{"compound": "AgCuIn4", "space_group": "P4/mmm", "method": "vdW-DF2", "density of electronic states g(E) within roughly 0.4 eV on either side of the Fermi level [states/eV per atom]": 0.475}
{"compound": "trigonal BaSi2", "space_group": "P-3m1", "system": "+1.5% biaxial strain in the (0001) plane, other dimensions held", "method": "r2SCAN", "density of electronic states g(E) within roughly 0.2 eV on either side of the Fermi level [states/eV per atom]": 0.288, "average Fermi velocity [10⁵ m/s]": 5.592, "direction-averaged Drude plasma frequency [eV]": 3.267, "ħω_p,ab [eV]": 3.525, "free-carrier plasma energy in the c direction [eV]": 2.675, "ρ × λ (directional average) [10⁻¹⁶ Ω m²]": 29.96}